Computed values

Calculations on MoZr2HfC4 (#160) with r2SCAN+SOC (remark: doubtful: it includes the strain energy of another functional's geometry) yield an E_form of -0.81 eV per atom. With PBE0, we obtain for SnAuAgSrSe4 (#5) a theoretical E_gap of 1.96 eV.